Calculated properties

[r²SCAN] Cs2CaI2Cl2 [I4/mmm, #139]: mh* (harmonic average over directions) = 1.266 m_e, highest Γ-point phonon frequency of the simulation cell = 251.5 1/cm
[HSE06] Li2PbF6 [P-31m, #162] (remark: doubtful): mh* (harmonic average over directions) = 5.382 m_e
[r²SCAN] Ca2PH [P-3m1] (remark: doubtful): mh* (harmonic average over directions) = 1.018 m_e
[AK13] ZrAs2O6F2 [P-3m1] (remark: doubtful): mh* (harmonic average over directions) = 3.017 m_e
[PBEsol] FrBaF3 [R3c, #161] (remark: doubtful): mh* (harmonic average over directions) = 1.768 m_e
[r²SCAN] Cs2AuCl [R3m, #160]: mh* (harmonic average over directions) = 4.436 m_e
[SG4] Be3CdSe2Te2 [Fmm2]: mh* (harmonic average over directions) = 0.272 m_e, Hill-averaged shear modulus GH = 31.97 GPa, VRH Young's modulus = 81.87 GPa, highest Γ-point phonon frequency of the simulation cell = 523.9 1/cm, E_mix (ref. Be2SeTe and Cd2SeTe, both P-4m2) = 39.96 meV/atom, VRH Poisson's ratio = 0.280
[WC] Ba2SrAs2O8 [R-3m]: mh* (harmonic average over directions) = 2.522 m_e
[r2SCAN+rVV10+SOC] Au2Al2Se3S [Pm]: mh* (harmonic average over directions) = 0.314 m_e, E_mix (ref. AuAlS2 and AuAlSe2, both Pccm) = 1.136 meV/atom
[PBEsol] Ra2LaBiO6 [R-3] (remark: doubtful): mh* (harmonic average over directions) = 1.726 m_e
[AM05] RbYLuF7 [Amm2, #38] (remark: doubtful): mh* (harmonic average over directions) = 6.003 m_e
[AK13] BaGa2S2Se2 [Cccm]: mh* (harmonic average over directions) = 0.999 m_e
[r2SCAN-L] Ba3Al3Ge2SbO14 [P321, #150] (remark: doubtful): mh* (harmonic average over directions) = 4.284 m_e
[WC] Cd6TeSe5 [P31m, #157]: mh* (harmonic average over directions) = 0.136 m_e
[r2SCAN+rVV10] Pb2BiInS5 [Cmc21]: mh* (harmonic average over directions) = 0.516 m_e
[PBEsol] Ga5As3Se3 [Pmm2, #25]: mh* (harmonic average over directions) = 0.408 m_e, Hill-averaged shear modulus GH = 27.21 GPa, VRH Young's modulus = 68.50 GPa, VRH Poisson's ratio = 0.259, polycrystalline P-wave velocity = 4.026 km/s
[TASK] Pb2SSe [C2/m, #12] (remark: doubtful): mh* (harmonic average over directions) = 0.172 m_e
[PBEsol] Mg4CdTe5 [I-4m2, #119]: mh* (harmonic average over directions) = 0.374 m_e, Hill-averaged shear modulus GH = 12.11 GPa, VRH Young's modulus = 32.80 GPa, elastic modulus C11 = 57.55 GPa, elastic modulus C12 = 22.99 GPa
[AM05+SOC] Ra4BiP3H4 [R3m, #160]: mh* (harmonic average over directions) = 0.180 m_e
[GLLB-SC] BeCdZn2S4 [I-42m, #121]: mh* (harmonic average over directions) = 0.624 m_e
[PBEsol] Cs2BaMnBr6 [P-3m1, #164] (remark: doubtful): mh* (harmonic average over directions) = 2.388 m_e
[r2SCAN+D3(BJ)-ATM] MgIn2SnN4 [I-42m, #121]: mh* (harmonic average over directions) = 0.239 m_e
[HISS] AlFeB2O6 [R-3, #148] (remark: not the ground state): mh* (harmonic average over directions) = 1.115 m_e, Hill-averaged shear modulus GH = 132.9 GPa, VRH Young's modulus = 333.3 GPa, elastic modulus C11 = 498.8 GPa, elastic modulus C12 = 162.3 GPa, elastic modulus C13 = 115.1 GPa
[optB88-vdW] BaMgBiF [P4/nmm]: mh* (harmonic average over directions) = 0.318 m_e